Calculated properties

Calculations on an In dangling bond (backed by two As and two O) near the interface of Al2O3 on In-terminated InAs(001) (1.0 Å into the InAs from interface 1, the upper cation-terminated (001) face of InAs against Al2O3) with HSE06 (remark: one site in one model; shallow levels aren't counted) yield a stable charge state q for E_F anywhere in the InAs band gap of 1 e.